With PBE0-D3(BJ)/SMD//B3LYP-D4 with no outer waters and a literature proton hydration energy, we obtain for the reaction [Cd(C2HO4)(H2O)5]⁺ ⇌ [Cd(C2O4)(H2O)4] + H2O + H⁺ in aqueous solution (ligand, in any protonation state: oxalate) (remark: the same calculation in ωB97M-V/SMD missed its lab check; the method's mean absolute error on like measurements is 4.1 log units) a pK_a at 25 °C of 1.9.